SiMe3Cl adsorbed on α-cristobalite SiO2(101) with 4.9 Si-H per nm², molecular adsorbate, areal density 0.61 nm⁻² | rev-vdW-DF2//r²SCAN+rVV10 (remark: not checked against measurements) | adsorption energy (negative if bound): -0.31 eV
B2H6 adsorbed at the a-HfO2 surface with an F density of 6.7 per nm², molecular adsorbate, areal density 0.84 nm⁻² | r²SCAN+rVV10 (remark: not checked against measurements; one small patch, and a learned potential made the glass; the surface is metastable, as it has a lower form) | adsorption energy (negative if bound): -0.57 eV
Mo(CO)6 adsorbed on fluorinated bixbyite In2O3(111), with 3.4 bridging F per nm², coverage 0.56 per nm², intact | HSE06-D3//r²SCAN+rVV10 (remark: not checked against measurements) | adsorption energy (negative if bound): -0.79 eV
Rh(C2H4)2(acac) adsorbed on Rh(111) precovered with 5.1 C2H5 per nm², 1.57 nm² cell, acac: acetylacetonate | rev-vdW-DF2 (remark: this method missed its lab check on clean surfaces) | adsorption energy (negative if bound): -0.69 eV
HCHO adsorbed on Mo(110) precovered with 2.3 (EtCp) per nm², 1.75 nm² cell | optB88-vdW//rev-vdW-DF2 (remark: the same calculation in rev-vdW-DF2 missed its lab check on clean surfaces) | adsorption energy (negative if bound): -2.31 eV
CH3CH2OH adsorbed on Ir(111) precovered with 1.9 (Cp) per nm², 1.61 nm² cell | r²SCAN+rVV10//rev-vdW-DF2 (remark: the same calculation in rev-vdW-DF2 missed its lab check on clean surfaces; the layer has a lower arrangement that the search missed) | adsorption energy (negative if bound): -0.86 eV
AlCl3 adsorbed on the PF3-precovered (2.9 nm⁻²), Al/Ir-terminated IrAl(110) surface, surface cell area 1.02 nm² | r²SCAN+rVV10//rev-vdW-DF2 (remark: the same calculation in rev-vdW-DF2 missed its lab check on clean surfaces) | adsorption energy (negative if bound): -2.40 eV | change in adsorption energy from the clean surface (positive if weaker): -0.11 eV
PH3 on the hydrogen-terminated diamond (111) surface (one H per top-layer C atom), molecular adsorbate, areal density 1.14 nm⁻² | RPBE-D3//r²SCAN+rVV10 (remark: not checked against measurements) | adsorption energy (negative if bound): -0.16 eV
GaMe3 adsorbed on amorphous Si3N4 with 4.3 F and 4.3 NH per nm², molecular adsorbate, areal density 0.86 nm⁻² | ωB97M-V//r²SCAN+rVV10 (remark: not checked against measurements; one small patch, and a learned potential made the glass; the surface is metastable, as it has a lower form) | adsorption energy (negative if bound): -0.78 eV
AsH3 on Si(110) terminated by one H atom per surface Si atom, molecular adsorbate, areal density 0.80 nm⁻² | r²SCAN+rVV10 (remark: not checked against measurements) | adsorption energy (negative if bound): -0.14 eV
AlH3(N(CH3)3) adsorbed on Al-terminated γ-TiAl(110) precovered with 17.5 Al per nm², 1.37 nm² cell | optB88-vdW//rev-vdW-DF2 (remark: the same calculation in rev-vdW-DF2 missed its lab check on clean surfaces) | adsorption energy (negative if bound): -1.29 eV | change in adsorption energy from the clean surface (positive if weaker): 0.53 eV
H2 on unpassivated, bare Pd(111), molecular adsorbate, areal density 0.95 nm⁻² | RPBE (remark: the same calculation in r2SCAN+rVV10 missed its lab check; at best metastable, as a reacted form is lower in r2SCAN+rVV10) | adsorption energy (negative if bound): -0.02 eV
Ru(dmpd)2 adsorbed on Ru(0001), dmpd: 2,4-dimethylpentadienyl | r²SCAN+rVV10//rev-vdW-DF2 (remark: the same calculation in rev-vdW-DF2 missed its lab check) | adsorption energy (negative if bound): -1.95 eV
C2H6 on GaN(0001) where each top Ga atom carries either OH (three in four) or H2O (one in four), molecular adsorbate, areal density 0.95 nm⁻² | RPBE-D3//r²SCAN+rVV10 (remark: not checked against measurements; the slab has an unscreened polarization field; the surface is metastable, as it has a lower form) | adsorption energy (negative if bound): -0.22 eV
C₆H₅NH₂ on a clean GaP(110) slab, molecular adsorbate, areal density 0.80 nm⁻² | HSE06-D3//r²SCAN+rVV10 (remark: the same calculation in r2SCAN+rVV10 missed its lab check) | adsorption energy (negative if bound): -1.54 eV
SiHCl3 adsorbed on the Cl-precovered (8.1 nm⁻²), Si-terminated (112) surface of tetragonal MoSi2, surface cell area 1.24 nm² | RPBE//rev-vdW-DF2 (remark: the same calculation in rev-vdW-DF2 missed its lab check on clean surfaces; the surface itself rearranges; the layer has a lower arrangement that the search missed; may include a further rebuilding of the surface) | adsorption energy (negative if bound): 0.29 eV | change in adsorption energy from the clean surface (positive if weaker): 0.06 eV
iPrOH adsorbed on bare In0.5Ga0.5As(110), coverage 0.69 per nm², intact | RPBE-D3//r²SCAN+rVV10 (remark: the same calculation in r2SCAN+rVV10 missed its lab check; the alloy is an ordered stand-in) | adsorption energy (negative if bound): -0.84 eV
Si3H8 adsorbed on Si-terminated NiSi2(111) with 15.6 × 10¹⁴ atoms/cm² of predeposited Si, surface cell area 1.15 nm² | RPBE//rev-vdW-DF2 (remark: the same calculation in rev-vdW-DF2 missed its lab check on clean surfaces) | adsorption energy (negative if bound): 0.31 eV | change in adsorption energy from the clean surface (positive if weaker): 0.02 eV
CF4 adsorbed on a free monolayer of WSe2, coverage 0.66 per nm², intact | ωB97M-V//r²SCAN+rVV10 (remark: not checked against measurements) | adsorption energy (negative if bound): -0.19 eV
SiCl2 adsorbed on Si-terminated Mo3Si(110) precovered with 11.8 O per nm², surface cell area 1.35 nm² | r²SCAN+rVV10//rev-vdW-DF2 (remark: the same calculation in rev-vdW-DF2 missed its lab check on clean surfaces; the surface itself rearranges; the layer rearranges into a higher form than its reference, and a lower one may exist; the layer has a lower arrangement that the search missed) | adsorption energy (negative if bound): -2.32 eV | change in adsorption energy from the clean surface (positive if weaker): 0.36 eV
NbCl5 on bare CoSi2(111) terminated by a Si-Co-Si trilayer, molecular adsorbate, areal density 0.91 nm⁻² | rev-vdW-DF2 (remark: not checked against measurements; partly dissociated, with a bond stretched by over 18%; at best metastable, as a reacted form is lower in r2SCAN+rVV10) | adsorption energy (negative if bound): -1.59 eV
atomic N adsorbed on GaAs(100)-(2×2), ending in As dimers with one H each, coverage 0.78 per nm² | r²SCAN+rVV10 (remark: not checked against measurements; at best metastable, as a reacted form is lower in r2SCAN+rVV10; a bond of the surface opens) | adsorption energy (negative if bound): -3.74 eV | adsorption energy (against half a free N2 molecule): 1.05 eV
Pt(CH2CHCH2)2 adsorbed on Si-terminated PtSi(011) (axes b < a < c) precovered with 3.8 N(CH3)2 per nm², surface cell area 1.58 nm² | RPBE//rev-vdW-DF2 (remark: the same calculation in rev-vdW-DF2 missed its lab check on clean surfaces) | adsorption energy (negative if bound): 1.21 eV
Al(CH3)2Cl adsorbed on Al-terminated Al3Ti(110) precovered with 15.0 F per nm², surface cell area 1.4 nm² | rev-vdW-DF2 (remark: this method missed its lab check on clean surfaces; the surface itself rearranges; the layer rearranges into a higher form than its reference, and a lower one may exist; the layer has a lower arrangement that the search missed; may include a further rebuilding of the surface) | adsorption energy (negative if bound): -1.06 eV